DFT results

Compound & Space group & Case & Functional & Remark & Energy of substitution [eV] \\
\hline
CdHgBr$_{2}$I$_{2}$ & P$\bar{4}$m2 & substitutional Se on the I site, 1/8 substitution & MACE-MPA-0+D3(BJ) (machine-learned potential) & - & 1.5 \\
ordered Na$_{1.5}$Li$_{1.5}$Bi & P$\bar{6}$m2 & substitutional Sb on the Bi site (next to 2 Li and 9 Na), 1/6 substitution & GGA-PBE & - & -0.3 \\
Th$_{2}$SiGeO$_{8}$ & I$\bar{4}$m2 & substitutional Al on the Ge site, 1/4 substitution & r²SCAN & - & -1.1 \\
Ga4TeSe2S & P3m1 & Hg substituting for Ga (site 2 of 4), 1 in 16 & r²SCAN+D3(BJ) & - & 1.3 \\
In$_{2}$GaAs$_{3}$ & P3m1 & substitutional Ge on the Ga site (site 1 of 2), 1/6 substitution & SevenNet-0 (machine-learned potential) & - & 0.7 \\
ThGeO4 & I41/amd & Ta substituting for Th, 1 in 6 & r²SCAN+D3(BJ) & doubtful: it includes the strain energy of another functional's geometry & 6.4 \\
ordered AlAs$_{0.5}$Sb$_{0.5}$ & P1 & substitutional Se on the As site (site 3 of 3), 1/6 substitution & GGA-PBE & - & 0.3 \\
Zn$_{3}$Al$_{2}$S$_{6}$ & R3 & substitutional N on the S site (site 3 of 4), 1/18 substitution & GGA-PBEsol & - & 2.8 \\
ordered Hf$_{0.5}$Zr$_{0.5}$O$_{2}$ & P2$_{1}$ & substitutional Cu on the Zr site, 1/4 substitution & GGA-PBE & - & 11.4 \\
Sc2InAlN4 & C2/m & Pb substituting for Sc, 1 in 8 & GGA-PBE & - & 7.2 \\
YAlPAs & Pmm2 & Te substituting for P, 1 in 8 & SevenNet-l3i5 (machine-learned potential) & - & -0.3 \\
NaCl-type LuSe & - & substitutional Zr on the Lu site, 1/16 substitution & PET-OMAD-S (machine-learned potential) & - & -0.6 \\